First-principles data

TiZrSnS6 (space group Cm, #8)
functional: r2SCAN+rVV10
remark: doubtful: it includes the strain energy of another functional's geometry
ΔE_f: -1.3 eV atom⁻¹

SiTeS (space group I212121, #24)
functional: DFT-LDA
ΔE_f: -0.3 eV atom⁻¹

CdHgSTe (space group R3m, #160)
functional: DFT-LDA
remark: doubtful: it includes the strain energy of another functional's geometry
ΔE_f: -0.3 eV atom⁻¹

CdMnSe2 (space group Pmm2)
functional: r2SCAN meta-GGA
remark: not the ground state
ΔE_f: -0.8 eV atom⁻¹

Ta4Nb3 (space group P6/mmm, #191)
functional: r2SCAN meta-GGA
ΔE_f: 0.1 eV atom⁻¹

WMoO6 (space group R3m)
functional: N12
ΔE_f: -2.0 eV atom⁻¹

Sc2SnTe4 (space group Cmmm, #65)
functional: PET-OMat-S (machine-learned potential)
ΔE_f: -0.9 eV atom⁻¹

Ti2ZnSi (space group P4/mmm, #123)
functional: SevenNet-0 (machine-learned potential)
ΔE_f: -0.6 eV atom⁻¹

NaAsTe2 (space group R3m)
functional: DFT-LDA
ΔE_f: -0.3 eV atom⁻¹

Hf2TaNbGe2 (space group P-4m2, #115)
functional: rev-vdW-DF2
ΔE_f: -0.6 eV atom⁻¹

LaAuSb (space group P63mc, #186)
functional: N12
remark: doubtful: it relaxed to a cell whose proportions differ from the given one's by over 8%
ΔE_f: -0.9 eV atom⁻¹

ordered AlP0.6As0.4 (space group Cm, #8)
functional: r2SCAN meta-GGA
ΔE_f: -0.7 eV atom⁻¹

BaAgSn (space group P4/nmm, #129)
functional: r2SCAN+SOC
ΔE_f: -0.5 eV atom⁻¹

CuV2O6 (space group P-1, #2)
functional: DFT (PBEsol)
ΔE_f: -2.0 eV atom⁻¹

Mg2Zn5Se7 (space group R3m)
functional: DFT (PBEsol)
ΔE_f: -0.8 eV atom⁻¹

Sc2TiN2 (space group R-3m, #166)
functional: DFT-LDA
ΔE_f: -1.8 eV atom⁻¹

Hf2Ti2Se5S3 (space group P1, #1)
functional: r2SCAN+rVV10
ΔE_f: -1.5 eV atom⁻¹

LuSc2S3 (space group P-3m1)
functional: PET-OMat-S (machine-learned potential)
ΔE_f: -1.9 eV atom⁻¹

Mo2TaVC2 (space group Cm, #8)
functional: PET-OMat-S (machine-learned potential)
ΔE_f: -0.3 eV atom⁻¹

Ti4Mo (space group C2/m, #12)
functional: PET-OMAD-S (machine-learned potential)
ΔE_f: 0.0 eV atom⁻¹

ordered Zn0.25Mg0.75 (space group P-6m2, #187)
functional: HSE06 hybrid DFT
ΔE_f: 0.0 eV atom⁻¹

K2TlPO4 (space group Imm2, #44)
functional: DFT (PBEsol)
ΔE_f: -2.0 eV atom⁻¹

HfAg (space group P21/m, #11)
functional: DFT (PBEsol)
remark: doubtful: it relaxed to a cell whose proportions differ from the given one's by over 8%
ΔE_f: 0.0 eV atom⁻¹

L12 Mn3Ge
functional: HSE06 hybrid DFT
remark: doubtful
ΔE_f: 0.0 eV atom⁻¹